Calculated properties

Formula, Space group, Case, Method, Result
Ca4SbBr5, Cmmm, "temperature: 300, bands: hse06, carriers: holes, doping: 19", phonons at Γ and the response to a field (r²SCAN+rVV10), "relative permittivity εr (static, AMSET input) 9.1; effective POP energy 24 meV"
LiIrSe2, R-3m, -, HSE06, "calculated smallest direct band-gap energy Eg,dir 1.87 eV"
Sc2ZrNbN4, P4/mmm, -, r²SCAN, net spin moment 0.00 μB/atom
CaSiTeO6, P312, temperature: 300, r²SCAN, "κL,c(300 K) from DFT (r2SCAN) + phonon BTE 6.06 W/(m·K)"